When cubic BN (F-43m) with a 3.12% C fraction on the N sublattice (2.7×10²¹ cm⁻³) (periodic array of neutral dopants, at the undoped r2SCAN lattice, a competing form, site symmetry 3m) is calculated with r2SCAN (remark: not checked against measurements), the relative energy ΔE with respect to the lowest-energy configuration of site symmetry -43m is -0.01 eV, the mean nearest-neighbour distance of carbon is 1.597 Å, the shortest distance from C to an atom in its first coordination shell is 1.557 Å, the longest C nearest-neighbor bond length is 1.719 Å, the displacement of the C atom from its ideal lattice site is 0.08 Å and the total magnetic moment per dopant is 1 μB.